According to r²SCAN, the Ta_Zr-C_O associate in monoclinic zirconia (charge -1, on the O site with 4 Zr at 2.15 to 2.27 Å, atom: O with 2 Zr at 2.03 to 2.05 Å and 1 Ta at 2.24 Å, 2.2 Å from the defect) has a Bader charge of O (ground state) of -1.29 e and a change in the Bader charge of O (from the perfect crystal) of 0.01 e. According to GGA-PBEsol, a 6-atom Mn cluster on a free monolayer of MoS2, with one top S in 16 missing (lowest form found, unreacted with the surface) (remark: the same calculation in r2SCAN+rVV10 missed its lab check; the program warned about an electronic state; a cluster changed between flat and heaped in this method; its magnetic state differs between methods; the flat form isn't level) has a binding energy per atom against free atoms (positive if bound) of 3.09 eV. At the RPBE//rev-vdW-DF2 level, the reaction MoO2(acac)2* + H* → MoO2(acac)* + Hacac* on Mo(321) (Hacac: acetylacetone (enol), acac: acetylacetonate) (remark: a lower path, on which other bonds change too, may exist; the barrier may be far too high, as the path may not begin at the reactant's lowest pose; only an estimate, as no saddle converged) shows an activation barrier from the separately adsorbed reactants of 1.56 eV. According to r²SCAN, an excess Co atom in non-crystalline GeO₂ (ensemble mean over amorphous models, lowest-energy site in each) (remark: not checked against measurements; a learned potential made the glass; inside a band) has a transition level above valence band (+3/+2) of -0.38 eV.